First-principles data

crystal  space group  method  VRH shear modulus G [GPa]  aggregate Young's modulus Y (VRH) [GPa]  Poisson's ratio (Hill)  isotropic aggregate VP [km s⁻¹]  shear sound speed (polycrystalline) [km s⁻¹]  θD from the mean sound velocity [K]
MnFe₂Ni₃  #10  MEAM (force field)  38.69  108.0  0.395  5.219  2.172  323.5